With DFT-r2SCAN, we obtain for an N dangling bond (backed by two Si) with added H near the interface of Si3N4 on the polar faces of Al0.25Ga0.75N (2.6 Å into the amorphous Si3N4 from interface 2, the N face, (000-1), of Al0.25Ga0.75N against Si3N4) (remark: one site in one model; shallow levels aren't counted; a lower structure may be missing; a form with H as a separate proton is probably lower) a stable charge from the valence band maximum to the conduction band minimum of Al0.25Ga0.75N of 0.00 e.